Simulation summary

Crystal, Functional, Remark, Adatom migration barrier for hopping in the most favorable direction [eV], "E_exch, barrier for swapping with a top-layer atom [eV]"
"lone Mo adatom on the Cr-alloyed Ta(110) surface, with Cr in 25% of top-layer sites", RPBE, not checked against measurements; the added element's arrangement is assumed, 1.470, 0.928